First-principles data

F₅LiSe (space group Cc); r2SCAN shifted to the HSE06 gap; energy at which direct absorption first reaches 1 per micrometre: 7.21 eV; calculated E_onset − Eg: 0.05 eV; energy at which direct absorption first reaches 10 per micrometre: 7.25 eV; α_direct at λ = 589 nm: 0.00 per μm; photovoltaic efficiency limit of a 0.5 μm film from direct optical transitions: 0.0 %
C₂H₈I₂N₄S₂ (space group C2/c); r2SCAN+rVV10 shifted to the HSE06 gap; energy at which direct absorption first reaches 1 per micrometre: 3.37 eV; calculated E_onset − Eg: 0.21 eV; energy at which direct absorption first reaches 10 per micrometre: 3.48 eV; α_direct at λ = 589 nm: 0.00 per μm; photovoltaic efficiency limit of a 0.5 μm film from direct optical transitions: 1.9 %
K₃O₄Pa (space group P2/c); r2SCAN shifted to the HSE06 gap; energy at which direct absorption first reaches 1 per micrometre: 5.59 eV; calculated E_onset − Eg: 0.36 eV; energy at which direct absorption first reaches 10 per micrometre: 5.88 eV; α_direct at λ = 589 nm: 0.00 per μm; photovoltaic efficiency limit of a 0.5 μm film from direct optical transitions: 0.0 %
Ca2YBiO6 (space group R-3); r2SCAN shifted to the HSE06 gap; energy at which direct absorption first reaches 1 per micrometre: 4.21 eV; calculated E_onset − Eg: 0.25 eV; energy at which direct absorption first reaches 10 per micrometre: 4.37 eV; α_direct at λ = 589 nm: 0.00 per μm; photovoltaic efficiency limit of a 0.5 μm film from direct optical transitions: 0.0 %
CsTaB2O6 (space group Pmn21); r2SCAN shifted to the HSE06 gap; energy at which direct absorption first reaches 1 per micrometre: 5.59 eV; calculated E_onset − Eg: 0.63 eV; energy at which direct absorption first reaches 10 per micrometre: 5.86 eV; α_direct at λ = 589 nm: 0.00 per μm; photovoltaic efficiency limit of a 0.5 μm film from direct optical transitions: 0.0 %
BrCa₂FO (space group C2/m); r2SCAN shifted to the HSE06 gap; energy at which direct absorption first reaches 1 per micrometre: 5.45 eV; calculated E_onset − Eg: 0.28 eV; energy at which direct absorption first reaches 10 per micrometre: 6.27 eV; α_direct at λ = 589 nm: 0.00 per μm; photovoltaic efficiency limit of a 0.5 μm film from direct optical transitions: 0.0 %
barium fluorapatite (Ba₅(PO₄)₃F); r2SCAN shifted to the HSE06 gap; energy at which direct absorption first reaches 1 per micrometre: 7.60 eV; calculated E_onset − Eg: 0.68 eV; energy at which direct absorption first reaches 10 per micrometre: 7.78 eV; α_direct at λ = 589 nm: 0.00 per μm; photovoltaic efficiency limit of a 0.5 μm film from direct optical transitions: 0.0 %
Tl2AgCaBr5 (space group Cmc21); r2SCAN shifted to the HSE06 gap + SOC; energy at which direct absorption first reaches 1 per micrometre: 3.58 eV; calculated E_onset − Eg: 0.33 eV; energy at which direct absorption first reaches 10 per micrometre: 3.99 eV; α_direct at λ = 589 nm: 0.00 per μm; photovoltaic efficiency limit of a 0.5 μm film from direct optical transitions: 0.9 %